Sc4OsC4 in Pmmm | r2SCAN | magnetization M 0.11 μ_B/atom
Na2MgGe in P6_3/mmc | PBE | magnetization M 0.00 μ_B/atom
KCuFe2O4 in C2/m | r2SCAN | magnetization M 0.00 μ_B/atom
KNdTe4 in P4/nbm | PBE (remark: 4f moments left out) | magnetization M 0.00 μ_B/atom
ZrFeIr3Pt in I4/mmm | r2SCAN | magnetization M 0.00 μ_B/atom
β-aluminum hydride | r2SCAN | magnetization M 0.00 μ_B/atom
CuMn2InTe4 in I-42m | r²SCAN+rVV10 | magnetization M 0.00 μ_B/atom
LuAgAl in P-62m | r2SCAN | magnetization M 0.00 μ_B/atom
HgCdS2 in R3m | r²SCAN+rVV10 | magnetization M 0.00 μ_B/atom
SrEuGa4H4 in P-3m1 | r2SCAN | magnetization M 0.70 μ_B/atom
Li2BeOF2 in Cmc2_1 | PBE0 | magnetization M 0.00 μ_B/atom
ReCo in Pmma | r2SCAN | magnetization M 0.00 μ_B/atom